Q: What does transition-state theory on r2SCAN+rVV10 (no better than guessing on published processes) give for the initial uptake of pentakis(dimethylamido)tantalum with no inhibitor on (100) face of Cu₂O with 5.6 bridging OH groups per square nanometer, as a model of natively oxidized copper, against amorphous SiO₂ with 4.1 OH groups per square nanometer (precursor supplied at 10 Pa) (remark: this method missed its lab check on sticking probabilities; first steps on ideal surfaces, not a film's selectivity; one patch of a glass that a learned potential made; the slab has a lower form; this approach missed its lab check on selectivity)?
A: The log10 of the uptake rate on oxidised Cu over that on SiO2 (150 °C) is 0.0, the log10 of the uptake rate on oxidised Cu over that on SiO2 (250 °C) is 0.0 and the log10 of the uptake rate on oxidised Cu over that on SiO2 (350 °C) is -0.3.